Simulation summary

| Compound | Space group | Case | Theory | d(Ga–As) of the most stretched bond at shear strain γ = 0% [angstrom] | d(Ga–As) of the most stretched bond at shear strain γ = 1.4% [angstrom] | d(Ga–As) of the most stretched bond at shear strain γ = 3.5% [angstrom] | d(Ga–As) of the most stretched bond at shear strain γ = 7% [angstrom] | d(Ga–As) of the most stretched bond at shear strain γ = 10.5% [angstrom] | d(Ga–As) of the most stretched bond at shear strain γ = 14% [angstrom] |
|---|---|---|---|---|---|---|---|---|---|
| GaAs | #216 | ordered substitutional alloy with P occupying 1/8 of the As sites, neutral Ga8As7P supercell, space group F-43m, (111)[11-2] shear, all other stress components relaxed | r2SCAN | 2.458 | 2.458 | 2.461 | 2.465 | 2.473 | 2.482 |